Computed values

amorphous InGaZnO4, O atom (bonded to 2 Ga and 1 Zn; 2.00 Å from the defect) at an O vacancy (charge +2; the missing O was bonded to 2 Ga and 1 Zn; nearest metals Ga at 1.6 Å, Zn at 1.9 Å, Zn at 2.5 Å, Ga at 2.8 Å and Zn at 3.1 Å) / HSE06 on r2SCAN geometries (remark: such values missed their lab check; a learned potential made the glass; includes a lasting rearrangement of the glass) / oxygen-17 quadrupolar coupling C_Q 5.25 MHz